Compound	System	Functional	Remark	Binding energy of occupied level 16 (counted from the highest, with levels of like energy grouped) [eV]	Binding energy of occupied level 17 (counted from the highest, with levels of like energy grouped) [eV]	Binding energy of occupied level 18 (counted from the highest, with levels of like energy grouped) [eV]	Binding energy of occupied level 19 (counted from the highest, with levels of like energy grouped) [eV]	Binding energy of occupied level 20 (counted from the highest, with levels of like energy grouped) [eV]	Binding energy of occupied level 21 (counted from the highest, with levels of like energy grouped) [eV]
gaseous C6HF5	name: pentafluorobenzene	G0W0@ωB97X-D3(BJ)//ωB97X-D3(BJ)	not checked against measurements	20.3	22.1	22.3	25.1	28.3	38.9